DFT results

Task: estimate the r2SCAN result for chromium impurity atoms dissolved in niobium nitride [P6̄m2] (chemical-potential range limited by precipitation of the pure elements or by vacancies forming spontaneously, without other compounds as competing phases) (remark: not checked against measurements).
Answer: equilibrium activation energy of diffusion as an interstitial, from its most stable site (Nb-rich) 8.35 eV and equilibrium activation energy of diffusion as an interstitial, from its most stable site (N-rich) 11.01 eV

Q: What does r2SCAN give for gold impurity atoms dissolved in niobium disilicide [P6₂22] (chemical-potential range limited by precipitation of the pure elements or by vacancies forming spontaneously, without other compounds as competing phases) (remark: not checked against measurements)?
A: The equilibrium activation energy of diffusion as an interstitial, from its most stable site (Nb-rich) is 4.25 eV and the equilibrium activation energy of diffusion as an interstitial, from its most stable site (Si-rich) is 3.44 eV.

Task: estimate the optB86b-vdW on r2SCAN geometries result for ruthenium impurity atoms dissolved in zirconium disilicide [Cmcm] (chemical-potential range limited by precipitation of the pure elements or by vacancies forming spontaneously, without other compounds as competing phases) (remark: not checked against measurements).
Answer: equilibrium activation energy of diffusion as an interstitial, from its most stable site (Zr-rich) 3.52 eV and equilibrium activation energy of diffusion as an interstitial, from its most stable site (Si-rich) 3.52 eV

Task: estimate the PBEsol on r2SCAN geometries result for indium impurity atoms dissolved in diniobium nitride [P3̄1m] (chemical-potential range limited by precipitation of the pure elements or by vacancies forming spontaneously, without other compounds as competing phases) (remark: not checked against measurements; a lower, disordered structure isn't counted; this route is in doubt).
Answer: equilibrium activation energy of diffusion as an interstitial, from its most stable site (Nb-rich) 6.18 eV and equilibrium activation energy of diffusion as an interstitial, from its most stable site (N-rich) 7.79 eV